Computed values

Formula, Symmetry, System, Theory, Remark, Result
chalcopyrite silver gallium diselenide, "I4̄2d, no. 122", "niobium-on-gallium substitution (Nb_Ga), 1 in 8", hybrid DFT (HSE06), doubtful: it includes the strain energy of another functional's geometry, energy of substitution 0.9 eV
Sr₆Sb₃O₂, -, "slab cut parallel to the (101) plane, about 15 Å thick (on the ordered crystal's own axes), with S for the outermost O", vdW-DF2, -, "near-Fermi-level density of states (DOS, window half-width ≈ 0.2 eV) 0.530 states/eV per atom"
Ba₂Pt₂Ga₃Sn, "P1, no. 1", -, DFT (LDA), -, calculated electronic band gap 0.0 eV
palmierite-type strontium orthovanadate, -, "indium-on-strontium substitution (In_Sr) (10-fold site), 16.7% In", TASK, doubtful, cell spin magnetic moment 1 μB